Simulation summary

With GGA-PBEsol, we obtain for C2Hf3ScTe2 (space group P-3m1) (P-3m1 order with 0% unlike pairs) a formation energy from the elements of -0.94 eV/atom.
Calculations on Rh3Co2 (space group Cmmm) with GGA-PBEsol yield a bulk modulus B of 255 GPa.
Calculations on chalcopyrite copper aluminum diselenide (+3% biaxial strain in the (100) plane) with GLLB-SC yield a reciprocal of the direction-averaged inverse hole effective mass of 0.445 m_0.
With TM, we obtain for the tungsten molybdenum chromium carbide WMo2CrC4 (space group Cm) an electronic DOS in a window of about ±0.4 eV centered on the Fermi energy of 0.253 states/eV per atom.
With HSE, we obtain for BaSrCl4 (space group P4/mmm) (+0.8% biaxial strain in the (110) plane) an average volume per atom of 31.2 Å^3/atom.
Calculations on the zirconium tin sulfide ZrSn2S6 (space group P-31m) (P-31m order with 33% unlike pairs) with r2SCAN+rVV10 yield a calculated bandgap of 0.96 eV.
With r²SCAN, we obtain for the barium calcium copper phosphide BaCaCu8P4 (space group C2/m) (+1.5% biaxial strain in the (100) plane) a largest Ba–ligand distance in the first coordination shell of 3.578 Å and a lattice strain Δd/d0 of the (100) planes of -0.848 %.
With HSE06+D3, we obtain for COSe (space group R3m) an average volume per atom of 25.7 Å^3/atom.
With rev-vdW-DF2, we obtain for PtSe3TeV (space group Cm) (+2% biaxial strain in the (100) plane) a net magnetization of 0.16 μB/atom.
With r2SCAN+D3(BJ), we obtain for NbSSe (space group P-3m1) (P-3m1 order with 25% unlike pairs) a lattice parameter a of 3.426 Å, a c-axis lattice parameter of 12.16 Å, a density of 5.482 g/cm³ and an average nearest-neighbor distance of 2.514 Å.
Calculations on In3Al3PSb5 (space group Pmm2) with LDA (remark: doubtful: it includes the strain energy of another functional's geometry) yield a formation energy from the elements of 0.04 eV/atom.
Calculations on C2H6N10S2 (space group P-1) with mBEEF yield a calculated lowest direct band-gap energy E_dir of 2.573 eV.